Ni solute atom in the Σ9 (114)/[1$\bar{1}$0] symmetric tilt GB of face-centred cubic Rh, solute swapped for a Rh atom 1.1 Å from the plane of the boundary, one per 1.23 nm² of boundary area by DFT (r2SCAN) (remark: this method missed its lab check) -> solute segregation energy, referenced to a substitutional site in bulk Rh (negative values favour segregation) -0.07 eV